DFT results

crystal & symmetry & case & functional & remark & result \\
\hline
BN & F4̄3m, #216 & vanadium replacing B & HSE06 & less sure for a partly filled d or f shell; the host's gap may be too narrow; this method missed its lab check & trap level Et − Ev (+/0) 1.91 eV; trap depth Ec − Et (+/0) 3.88 eV; trap level Et − Ev (0/−) 5.45 eV; trap depth Ec − Et (0/−) 0.34 eV \\
diamond (C) & - & S_C–Hᵢ complex, most stable configuration of each charge state & HSE06 & - & trap level Et − Ev (0/−) 5.28 eV; pressure coefficient of the (0/-1) charge transition level with respect to the valence band edge 6 meV/GPa; pressure coefficient of EC − ε(0/-1) 0 meV/GPa \\
one Y interstitial in organosilicate glass (SiCOH) with one CH3 per Si & - & cell average, taking the minimum-energy configuration from each cell & DD-PBE0 on r2SCAN geometries & not checked against measurements; the glass is a bond-switching model & trap level Et − Ev (2+/+) 3.57 eV; trap level Et − Ev (+/0) 6.99 eV \\
rutile GeO₂ & - & N_O center, total magnetization (μB): 0 for q = +5, 1 for q = +4, metastable minimum for q = +5 & r2SCAN & it has rearranged away from the named sites; the same atoms are lower as another defect; an unsure charge correction; one charge would lose its carrier to a band; this method missed its lab check & trap level Et − Ev (5+/4+) -0.90 eV; trap depth Ec − Et (5+/4+) 3.40 eV \\
CdMg₃Te₄ & P4̄3m, #215 & Cr_Mg center, chemically ordered alloy & HSE06 & spin-orbit coupling matters here, and is left out; less sure for a partly filled d or f shell; the host's gap may be too narrow; this method missed its lab check & trap level Et − Ev (+/0) 0.35 eV; trap depth Ec − Et (+/0) 2.41 eV; trap level Et − Ev (0/−) 1.91 eV; trap depth Ec − Et (0/−) 0.84 eV \\
luzonite AlGa₃As₄ & - & Sr_Ga center, chemically ordered alloy & DD-RSH-CAM & a lower state may be missing; this method missed its lab check & trap level Et − Ev (0/−) 0.52 eV; trap depth Ec − Et (0/−) 1.38 eV \\
β-Si3N4 & P63/m & Al on Si's site next to Si on N's site, on the N site with 3 Si neighbours at a mean 1.73 Å, net spin 1 μB at charge +1 and 0 μB at charge 0 & r2SCAN & one charge is never the lowest (negative U); the pair isn't bound at some charges; this method missed its lab check & trap level Et − Ev (+/0) 1.22 eV; trap depth Ec − Et (+/0) 3.77 eV \\
wurtzite AlN & - & Hf_Al center, net magnetization 0 μB (q = +1), 1 μB (q = 0) & HSE06 & - & trap level Et − Ev (+/0) 4.94 eV; trap depth Ec − Et (+/0) 0.66 eV \\